DFT results

crystal	system	theory	remark	specific resistance added to the clean boundary's [fΩ m²]	specific resistance [fΩ m²]	mean electron reflection probability [%]	Landauer conductance per area [×10¹⁵ S/m²]
Ru solute at the fcc Ir Σ3 (112)[1-10] STGB	substitutional solute on the Ir site, 1.38 atoms nm⁻²	PBEsol+SOC + Landauer transport	the same calculation in r2SCAN missed its lab check on pure metals' clean boundaries; the solute hardly binds there; the solute's site lies off the boundary plane; may not be converged	0.017	0.618	54.0	0.8738
titanium replacing aluminum at a Σ5 (210)[001] symmetrical tilt boundary in CsCl-structured NiAl	boundary loaded with 2.73 solute atoms per nm²	LAK + Landauer transport	the same calculation in r2SCAN missed its lab check on pure metals' clean boundaries; may not be converged	0.183	1.03	51.2	0.4950